{"compound": "hafnon (hafnium silicate)", "system": "Bi dopant on a Hf site (BiHf), minimum-energy configuration at every charge state", "method": "r2SCAN meta-GGA", "remark": "not checked against measurements", "relaxation volume (charge state +1, electron reservoir at the VBM) [Å³]": 2.7, "charge-state +1 relaxation volume, Fermi level pinned to the conduction band edge [Å³]": 6.7, "sensitivity of the defect formation energy to biaxial tensile strain in the (001) plane, charge state +1, electron chemical potential at the VBM [meV/%]": -28, "strain derivative of the defect formation energy under uniaxial tension along [100], charge state +1, Fermi level at the VBM [meV/%]": -13}